Computed values

According to HSE06, interstitial-type O defect near the interface of an orthorhombic HfO2(100) layer on non-crystalline SiO2 (1.2 Å deep in the amorphous SiO2 measured from interface #1, number of bonds: 2 to O for charge +2 e, 1 to Hf and 1 to Si for charge -2 e) (remark: one site in one model; the defect moves or rebonds away from this site; its depth differs with its charge; this method missed its lab check) has an isotropic 17O hyperfine parameter at the most spin-polarized atom in charge state +1 of -53.8 MHz.
At the HSE06 level, a regular O atom (as a self-trapping site) near the interface of amorphous HfO2 on amorphous InGaZn4O7 (within a-HfO2, 3.6 Å beyond interface 2, first shell of 3 Hf) (remark: one site in one model; this method missed its lab check) shows an isotropic 17O hyperfine parameter at the most spin-polarized atom in charge state +1 of -51.2 MHz.
According to HSE06, near-interface Ga_Si in a-SiO2/a-InGaZnO4 (model 2) (within a-SiO2, 2.8 Å beyond interface 1, first shell of 4 O) (remark: one site in one model; this method missed its lab check) has an isotropic 17O hyperfine parameter at the most spin-polarized atom in charge state 0 of -90.0 MHz.
According to HSE06, O_i near the a-Al2O3/a-SiO2 interface (5.5 Å from interface 1 in a-SiO2, bonded to 2 Si for q = +1 and to 2 Si for q = -2) (remark: one site in one model; the defect moves or rebonds away from this site; this method missed its lab check) has an isotropic 17O hyperfine parameter at the most spin-polarized atom in charge state +1 of -51.9 MHz.